DFT results

r²SCAN+rVV10 predicts that Pt_1 on W(100) (remark: the slab's magnetism may be an artefact) has a d_TS(ad–W), shortest, lowest-barrier hop of 2.48 Å, a perpendicular height at the transition state for the most favourable hop, referenced to the clean surface's highest atom of 1.97 Å, a Bader charge at the transition state of the lowest-barrier hop of -0.82 e and a magnitude of the adatom's Hirshfeld magnetic moment (spin only) at the easiest hop's transition state of 0.00 μ_B.